DFT results

compound	case	functional	remark	isotropic W-183 hyperfine coupling constant of the atom with the largest spin density, charge state +1 [MHz]
W on Hf's site near the interface of amorphous HfO2 on monolayer WSe2	1.8 Å into the amorphous HfO2 from interface 1, at a site bonded to 5 O	HSE06+D3(BJ)	one site in one model; this method missed its lab check	-54.1